Calculated properties

At the GGA-PBEsol level, a free-standing 2D crystal of ordered Mg₀.₅Cd₀.₅I₀.₅Cl₁.₅ shows an alloy formation energy referenced to the corresponding MgCdCl₄ and MgCdI₄ sheets of -1.007 meV per atom.

At the PBE0@PBE level, the (010) surface of InGa2Al2As5 (Cm) (8.2 Å film) shows a conduction band minimum below the vacuum level of 3.4 eV.

At the PBE+D3(BJ) level, CsNa2BO3 (Pmmn) (remark: doubtful: it includes the strain energy of another functional's geometry) shows a ΔEf of -2.0 eV atom⁻¹.

According to WC, a neutral vacant As site (VAs) (next to 4 In) in AlAs₃In₂ (I4̄m2) (30 atoms per supercell) (remark: doubtful: the moment doesn't fit the electron count, so bands are partly filled on this k-mesh) has a cell spin magnetic moment of 0.743 μB and a largest atomic spin magnetic moment of 0.080 μB.